DFT results

| crystal | symmetry | theory | worst-axis ρ0λ [×10⁻¹⁶ Ω m²] |
|---|---|---|---|
| CaMg2Ag3 | P4/mmm | r²SCAN | 13.2 |
| ZrTiSn | I4/mmm | r²SCAN | 61.1 |
| Y4BTe3 | Cmmm | r2SCAN+rVV10 | 41.7 |
| Sc5Ru4Cd | P4/mmm | r²SCAN | 12.2 |
| CS3Zr3 | P2_1/m, no. 11 | r²SCAN | 171 |
| hafnium zirconium carbide HfZrC2 | R-3m, no. 166 | r²SCAN | 29.8 |
| Ca2MnPt2 | Immm | r²SCAN | 26.5 |
| HoPd2Si | Pnma | r²SCAN | 48.0 |